r²SCAN+rVV10 gives the band of the bend of SH bonded to three Zn (mixed with the rock of SH2 bonded to Zn; bend of SH bonded to Zn; 5 modes per cell) on ZB ZnS(110) at a coverage of 1 H$_2$S per top-layer Zn (2/3 as H$_2$S*, 1/3 as SH* + H*) (supercell cross-section 1.2 nm²) (remark: not checked against measurements) an out-of-plane IR intensity per cell of 5.3 km/mol.

DD-RSH-CAM gives substitutional Ag on the Ge site in zinc-blende Ge$_{0.5}$Si$_{0.5}$ (remark: unreliable, as a larger cell changes the relaxation energy greatly) a Franck–Condon shift for hole capture at charge -1 of 0.15 eV and an average phonon energy ⟨ħω⟩ for hole trapping at a defect of charge -1 of 34 meV.

transition-state theory on optB88-vdW//r²SCAN+rVV10 predicts that the reaction Ru(tmm)(CO)3 → Ru(tmm)(CO)3* (between the inhibitors; Ru(tmm)(CO)3 = tricarbonyl(trimethylenemethane)ruthenium) at a full inhibitor layer of 1,2,4-triazole (bound by triazole → C2H3N3*; 3.8 per nm²), less one molecule per cell, on Ru(0001) (clean surface) (1.57 nm² slab cell, gas phase at 10 Pa) (remark: not checked against measurements; from a constrained structure, not a true saddle; the inhibitors move aside, over an unknown barrier; the top may be a constrained point on the way into the layer; with estimated vibrations) has a log10 of the first-order rate constant for reaction of the adsorbed species, in s⁻¹, at 250 °C of 8.7.

B2GP-PLYP-D3(BJ)//ωB97X-D3(BJ) gives gaseous In(CF3) (name: (trifluoromethyl)indium) (remark: not checked against measurements) a vertical IP of 8.76 eV, a first adiabatic ionization energy of 8.02 eV, an electron affinity at the fixed neutral geometry of 0.65 eV, an adiabatic electron affinity (AEA) of 0.73 eV and a VDE (anion) of 0.78 eV.

ωB97X-D3(BJ) predicts that gaseous BaMe2⁻ (doublet, anion of: dimethylbarium) has a Ba–C distance (center to ligand) of 2.707 Å and a C–Ba–C valence angle of 111 deg.

r²SCAN+rVV10 on rescaled rev-vdW-DF2 geometries gives a layer of atomic O on the Al/Ir-terminated IrAl(110) surface (9.8 oxygen atoms per square nanometer) (remark: the same calculation in rev-vdW-DF2 missed its lab check on pure metals) a mean adsorption energy per O atom (O taken from gaseous H2O minus H2, negative if exothermic) of -0.52 eV.

r²SCAN+SOC gives Li$_2$AuTl (F-43m) (relaxed using the r2SCAN functional) (remark: the lattice has imaginary phonons at 295 K in one or more functionals) a resistivity–mean free path product, constant-λ approximation of 10.9 ×10⁻¹⁶ Ω m².

HSE06 (partly with r²SCAN force constants) + T-matrix and Boltzmann transport predicts that substitutional As on the B site in boron nitride (BN) (F-43m) (charge state 0, 1×10²⁰ defects per cm³) (remark: the same calculation in r2SCAN missed its lab check; from a small supercell, whose images affect the defect strongly) has a κ$_L$ at 200 K of 450 W m-1 K-1, a κ$_L$ at 400 K of 247 W m-1 K-1 and a κ$_L$ at 600 K of 218 W m-1 K-1.